| formula | symmetry | theory | mean relative phonon linewidth at room temperature (r2SCAN) [%] |
|---|---|---|---|
| copper gallium sulfide Cu<sub>2</sub>GaS<sub>3</sub> | No. 9 | Boltzmann equation in r2SCAN | 2.1 |